{"compound": "ZnInSn", "space_group": "F4̄3m", "system": "(110) facet, 4.6 Å thick film", "method": "HSE06", "theoretical energy gap [eV]": 0.00}